{"formula": "amorphous Si3N4 with 4.3 NH2 and 4.3 NH per nm²", "case": "reaction N-H* + HfCl4 → N-HfCl3* + HCl at a full inhibitor layer of 1,2-ethanedithiol (bound by ethanedithiol + NH2* → C2H5S2* + NH3; 3.4 per nm²), less one molecule per cell,, 1.16 nm² cell, gas at 10 Pa", "xc": "transition-state theory on HSE06-D3(BJ)//r2SCAN+rVV10", "remark": "not checked against measurements; a lower path may exist; an unconfirmed saddle; its edge-sharing tetrahedra may be unusually reactive; one patch of a glass that a learned potential made; other bonds change too; the reference layer relaxed to a lower form; the slab has a lower form; with estimated vibrations", "log10 of the net turnover frequency in s⁻¹ at 150 °C, neglecting competing reactions": -7.9, "log10 of the net turnover frequency in s⁻¹ at 250 °C, neglecting competing reactions": -4.2, "log10 of the net turnover frequency in s⁻¹ at 350 °C, neglecting competing reactions": -3.0}